Within HSE06 (partly with r2SCAN force constants) + T-matrix and Boltzmann transport, interstitial Co in diamond-cubic Ge (Fd-3m) (charge +1, 2 unpaired electrons, no free-carrier scattering, 1e20 defects/cm³, 300 K, relaxation-time approximation) (remark: the same calculation in r2SCAN missed its lab check on dopants that give free carriers; leaves out scattering by the defect's spin or reorientation) is found to have a phonon frequency at 50% cumulative lattice thermal conductivity of 1.3 THz and a phonon mean free path (MFP) at which cumulative κ reaches 50% of the total of 620 nm.

Within PBEsol (partly with r2SCAN force constants) + T-matrix and Boltzmann transport, interstitial titanium in cubic BN (F-43m) (1e20 neutral defects per cm³ at 300 K, in the relaxation time approximation) (remark: the same calculation in r2SCAN missed its lab check; from a small supercell, whose images affect the defect strongly) is found to have a phonon frequency at 50% cumulative lattice thermal conductivity of 4.8 THz and a phonon mean free path (MFP) at which cumulative κ reaches 50% of the total of 570 nm.

Interstitial carbon in β-Si3N4 (BTE-RTA, T = 300 K, q = -2, n_def = 1e20 cm⁻³, carrier-phonon scattering not included) was studied in r2SCAN + T-matrix and Boltzmann transport (remark: this method missed its lab check on dopants that give free carriers; the defect's scattering is probably a little low; this method makes the pure crystal's conductivity far too high), where its phonon frequency at 50% cumulative lattice thermal conductivity equals 3.2 THz and its phonon mean free path (MFP) at which cumulative κ reaches 50% of the total equals 250 nm.

Boron-site sodium in cubic BAs (RTA at 300 K, 1×10²⁰ cm⁻³ defects in the -2 charge state, Na displaced on relaxation into an interstitial–vacancy-like pair, without phonon–carrier scattering) was studied in HSE06 (partly with r2SCAN force constants) + T-matrix and Boltzmann transport (remark: the same calculation in r2SCAN missed its lab check on dopants that give free carriers; from a small supercell, whose images affect the defect strongly; rough, as a distortion around the defect is nearly unstable), where its phonon frequency at 50% cumulative lattice thermal conductivity equals 1.5 THz and its phonon mean free path (MFP) at which cumulative κ reaches 50% of the total equals 1300 nm.

Zinc-site phosphorus in cubic ZnSe (BTE-RTA, T = 300 K, q = +1, n_def = 1e20 cm⁻³, carrier-phonon scattering not included) was studied in HSE06 (partly with r2SCAN force constants) + T-matrix and Boltzmann transport (remark: the same calculation in r2SCAN missed its lab check on dopants that give free carriers; the defect's scattering is probably a little low; from a small supercell, whose images affect the defect strongly; rough, as an atom is too loosely held to be harmonic), where its phonon frequency at 50% cumulative lattice thermal conductivity equals 2.0 THz and its phonon mean free path (MFP) at which cumulative κ reaches 50% of the total equals 22 nm.

Within HSE06 (partly with r2SCAN force constants) + T-matrix and Boltzmann transport, interstitial phosphorus in cubic GaAs (BTE-RTA, T = 300 K, q = -1, n_def = 1e20 cm⁻³, carrier-phonon scattering not included) (remark: the same calculation in r2SCAN missed its lab check on dopants that give free carriers; the defect's scattering is probably a little low; from a small supercell, whose images affect the defect strongly) is found to have a phonon frequency at 50% cumulative lattice thermal conductivity of 1.5 THz and a phonon mean free path (MFP) at which cumulative κ reaches 50% of the total of 82 nm.

Within r2SCAN + T-matrix and Boltzmann transport, substitutional chlorine in diamond cubic Si (Fd-3m) (net charge +2, 1 unpaired e⁻, 1E20 defects/cc, temperature 300 K, relaxation-time approx., free-carrier scattering omitted) (remark: this method missed its lab check on dopants that give free carriers; leaves out scattering by the defect's spin or reorientation; rough, as an atom is too loosely held to be harmonic; its structure depends on the supercell's size) is found to have a phonon frequency at 50% cumulative lattice thermal conductivity of 4.2 THz and a phonon mean free path (MFP) at which cumulative κ reaches 50% of the total of 55 nm.

Within PBEsol (partly with r2SCAN force constants) + T-matrix and Boltzmann transport, aluminum-site cobalt in cubic AlSb (F-43m) (300 K, defect conc. 1E20/cm3, q = -1, 3 unpaired e⁻, relaxation-time approx., excl. free-carrier scattering) (remark: the same calculation in r2SCAN missed its lab check on dopants that give free carriers; the defect's scattering is probably a little low; leaves out scattering by the defect's spin or reorientation) is found to have a phonon frequency at 50% cumulative lattice thermal conductivity of 1.2 THz and a phonon mean free path (MFP) at which cumulative κ reaches 50% of the total of 460 nm.

Within HSE06 (partly with r2SCAN force constants) + T-matrix and Boltzmann transport, gallium-site copper in wurtzite GaN (charge state 0, 2 unpaired spins, defect concentration 1e20 cm⁻³, at 300 K in the relaxation time approximation) (remark: the same calculation in r2SCAN missed its lab check; leaves out scattering by the defect's spin or reorientation; rough, as its electronic state depends on the k-points) is found to have a phonon frequency at 50% cumulative lattice thermal conductivity of 2.2 THz and a phonon mean free path (MFP) at which cumulative κ reaches 50% of the total of 490 nm.

Within r2SCAN + T-matrix and Boltzmann transport, substitutional beryllium in cubic diamond (C) (300 K, defect conc. 1E20/cm3, q = +1, 3 unpaired e⁻, relaxation-time approx., excl. free-carrier scattering) (remark: this method missed its lab check on dopants that give free carriers; leaves out scattering by the defect's spin or reorientation) is found to have a phonon frequency at 50% cumulative lattice thermal conductivity of 7.3 THz and a phonon mean free path (MFP) at which cumulative κ reaches 50% of the total of 950 nm.

Within PBEsol (partly with r2SCAN force constants) + T-matrix and Boltzmann transport, interstitial copper in monoclinic HfO2 (BTE-RTA, T = 300 K, q = +1, n_def = 1e20 cm⁻³, carrier-phonon scattering not included) (remark: the same calculation in r2SCAN missed its lab check on dopants that give free carriers; the defect's scattering is probably a little low; the host's anharmonic force constants fit less well than usual) is found to have a phonon frequency at 50% cumulative lattice thermal conductivity of 2.3 THz and a phonon mean free path (MFP) at which cumulative κ reaches 50% of the total of 37 nm.

Tin-site aluminum in cassiterite (SnO2) (RTA solution at 300 K, charge-neutral centers with 1 unpaired electron, N_def = 1×10^20 cm^-3) was studied in r2SCAN + T-matrix and Boltzmann transport (remark: this method missed its lab check; leaves out scattering by the defect's spin or reorientation; sensitive to a small gap between the defect's levels), where its phonon frequency at 50% cumulative lattice thermal conductivity equals 2.5 THz and its phonon mean free path (MFP) at which cumulative κ reaches 50% of the total equals 79 nm.